the reaction CH2C(O)N* → CH2* + NCO* on Cu(111) | optB88-vdW//rev-vdW-DF2 (remark: not checked against measurements) | reaction energy at infinite separation of the adsorbed species -0.22 eV
bare Mo(110), reaction [C4H9O3P]H* + HfCl4 → [C4H9O3P]HfCl3* + HCl at a full inhibitor layer of butylphosphonic acid (bound by BuPO3H2 → PC4H10O3* + ½ H2; 5.9 per nm²), less one molecule per cell,, 1.54 nm² cell | rev-vdW-DF2//r²SCAN+rVV10 (remark: not checked against measurements; the reference layer relaxed to a lower form) | ΔEr for non-interacting reactants going to non-interacting products 1.87 eV
the reaction SiHN(CH3)2* → N(CH3)2* + SiH* on Ni/Si-terminated NiSi(111) | r²SCAN+rVV10//rev-vdW-DF2 (remark: not checked against measurements) | reaction energy at infinite separation of the adsorbed species -0.43 eV
reaction RuCp2* + H* → Ru(Cp)* + CpH* on Ru(0001) | rev-vdW-DF2 (remark: this method puts whole depositions too far uphill) | reaction energy at infinite separation of the adsorbed species -1.63 eV
the reaction Ti(CH3CH(CH3)O)N* → TiN* + CH3CH(CH3)O* on N/Ti-terminated TiN(100) | RPBE//rev-vdW-DF2 (remark: this method puts whole depositions too far uphill) | reaction energy at infinite separation of the adsorbed species 1.06 eV
the reaction SiHOH* → SiOH* + H* on Si-terminated Mo3Si(110) | optB88-vdW//rev-vdW-DF2 (remark: not checked against measurements) | reaction energy at infinite separation of the adsorbed species 0.33 eV
(2×1) Si(100) with H on every dimer atom, one each, etch step (*Si)2(*SiH)GeH + H(g) → (*Si)(*SiH)GeH2 + *Si• (H• breaking the Ge-Si back bond, from the Ge side; Ge in place of the reacting Si atom), 1.18 nm² cell | RPBE//r²SCAN+rVV10 (remark: not checked against measurements) | ΔE_rxn (separated reactants → product) -0.72 eV
bond scission of adsorbed CH2CHOH that gives CH2COH* and H* on nickel (111) | rev-vdW-DF2 (remark: not checked against measurements) | reaction energy at infinite separation of the adsorbed species -0.11 eV
reaction Ti(N(CH3)2)2Cl2* → Ti(N(CH3)2)2Cl* + Cl* on Si-terminated C54-TiSi2(111) | rev-vdW-DF2 (remark: this method puts whole depositions too far uphill) | reaction energy at infinite separation of the adsorbed species 0.47 eV
amorphous Al2O3 surface with 7.2 F atoms per nm², reaction SiMe3(NMe2) → SiMe3* + NMe2* (SiMe3(NMe2) = (dimethylamino)trimethylsilane), 1.11 nm² cell | HSE06-D3(BJ)//r²SCAN+rVV10 (remark: not checked against measurements; a product has no bond to the surface, and might desorb; one patch of a glass that a learned potential made; the slab has a lower form) | energy of the adsorbed products relative to the separated reactants -0.94 eV
the reaction SiH3F* → SiH2F* + H* on Si-terminated PtSi(011) (axes b < a < c) | RPBE//rev-vdW-DF2 (remark: not checked against measurements) | reaction energy at infinite separation of the adsorbed species -1.29 eV
Al(CH3)Cl(ads) → Al(CH3)(ads) + Cl(ads) on Al-terminated γ-TiAl(110) | rev-vdW-DF2 (remark: this method puts whole depositions too far uphill) | reaction energy at infinite separation of the adsorbed species 0.12 eV
clean Si(001)-2×1, reaction Si2H6(g) → Si2H5* + H* (dissociative adsorption; Si2H5 goes to the Ge atom and H to the Si atom) at neighbouring atoms of two dimers in one row (bare Si and bare Ge), 2.36 nm² cell | HSE06-D3(BJ)//r²SCAN+rVV10 (remark: not checked against measurements; a state with two lone dangling bonds may have a lower, spin-polarized form) | reaction energy ΔE, separated reactants → product -2.19 eV
elementary step AlH3Cl* + ScCl2* → AlH2Cl* + ScHCl2* on Al/Sc-terminated Al3Sc(111) | rev-vdW-DF2 (remark: this method puts whole depositions too far uphill) | reaction energy at infinite separation of the adsorbed species -0.35 eV
conversion of adsorbed Ta(CH3)3Cl2 and adsorbed SiI3 into adsorbed Ta(CH3)3Cl and adsorbed SiClI3 on Si-terminated TaSi2(10-12) | optB88-vdW//rev-vdW-DF2 (remark: this method puts whole depositions too far uphill) | reaction energy at infinite separation of the adsorbed species 1.21 eV
4H-SiC(0001), with one OH on each top Si atom, reaction O-H* + Hf(NMe2)4 → O-Hf(NMe2)3* + HNMe2 (first ligand exchange), 0.98 nm² cell | r²SCAN+rVV10 (remark: not checked against measurements; on the hexagonally stacked one of this polytype's two terraces; other bonds change too) | energy change on going from the separated reactants to the separated products -2.41 eV | reaction energy from separated reactants to adsorbed products, before desorption -1.95 eV
CF3CCHC(CF2)O* → CF2CCHC(CF2)O* + F* on the Al-terminated θ-CuAl2(001) surface | optB88-vdW//rev-vdW-DF2 (remark: not checked against measurements) | reaction energy at infinite separation of the adsorbed species -1.44 eV
surface reaction SiF(ads) → F(ads) + Si(ads) on Si-terminated t-MoSi2(112), t = tetragonal | optB88-vdW//rev-vdW-DF2 (remark: not checked against measurements; the surface itself rearranges) | reaction energy at infinite separation of the adsorbed species -0.64 eV
the reaction CH3C(O)2CHC(CH3)O* → CH3C(CH)O* + CH3C(O)O* on Rh(111) | optB88-vdW//rev-vdW-DF2 (remark: not checked against measurements) | reaction energy at infinite separation of the adsorbed species -1.41 eV
organosilicate glass (SiCOH) with one methyl group to three Si (modelled as Si30C10O55H30), reaction Si-O + HCl → Si-Cl + H-O of one molecule with one Si-O bond, mean over 3 typical bonds | rev-vdW-DF2 on r²SCAN+rVV10 geometries (remark: the same calculation in r2SCAN+rVV10 missed its lab check on reaction energies; the glass is a bond-switching model) | net reaction energy E_rxn (reference: molecule in vacuum and empty glass matrix, negative values favorable) 0.94 eV
hydroxylated ZrO2(-111) in the monoclinic phase, with 4.5 bridging OH/nm², reaction O-H* + HfCp2Me2 → O-Hf(C5H5)2Me* + CH4 (HfCp2Me2 = bis(cyclopentadienyl)dimethylhafnium), 1.33 nm² cell | ωB97M-V//r²SCAN+rVV10 (remark: not checked against measurements) | energy of the adsorbed products relative to the separated reactants -2.67 eV | ΔEr for non-interacting reactants going to non-interacting products -2.59 eV | desorption energy of the gaseous by-product 0.08 eV
decomposition of adsorbed Rh(CH2CHCH2)(CO) to adsorbed Rh(CO) and adsorbed CH2CHCH2 on Al/Rh-terminated RhAl(110) | optB88-vdW//rev-vdW-DF2 (remark: this method puts whole depositions too far uphill) | reaction energy at infinite separation of the adsorbed species 0.47 eV
amorphous Si3N4 with 4.3 NH2 and 4.3 NH per nm², reaction N-H* + SiMe2(NMe2)2 → N-SiMe2(NMe2)* + HNMe2 (SiMe2(NMe2)2 = bis(dimethylamino)dimethylsilane), 1.16 nm² cell | optB88-vdW//r²SCAN+rVV10 (remark: not checked against measurements; its edge-sharing tetrahedra may be unusually reactive; one patch of a glass that a learned potential made; the slab has a lower form) | energy of the adsorbed products relative to the separated reactants -1.08 eV | ΔEr for non-interacting reactants going to non-interacting products -0.56 eV | desorption energy of the gaseous by-product 0.52 eV
surface reaction cyclo[C(CH2CH3)(SiI3)CHCHCHCH](ads) → EtCp(ads) + SiI3(ads) on CoSi2(111) with Si termination | r²SCAN+rVV10//rev-vdW-DF2 (remark: not checked against measurements) | reaction energy at infinite separation of the adsorbed species -1.79 eV